Formula, System, Method, Remark, Vacuum level at the polarization's positive face minus that at its negative face [eV]
a free-standing (101) film of 7 cation layers cut from polar orthorhombic (Pca21) HfO2, "polar axis c, bare", HSE06 on r2SCAN+rVV10 geometries, not checked against measurements; it may have no barrier to the lower form; only metastable, -2.43